HSE06 hybrid DFT run on Ta2CSi (Pmc2_1, No. 26) finished: theoretical band gap = 0.00 eV
HISS run on Li2BaSiS4 (I-42m, No. 121), on the lattice of Li2RaSiS4 finished: theoretical band gap = 4.17 eV
r²SCAN+D3(BJ)-ATM+SOC run on In5AlP4Sb2 (P3m1, No. 156), -0.75% uniaxial strain along [1-100] finished: theoretical band gap = 0.00 eV
HSE06 hybrid DFT run on MnAg2AuS4 (I-42m, No. 121) finished: theoretical band gap = 0.00 eV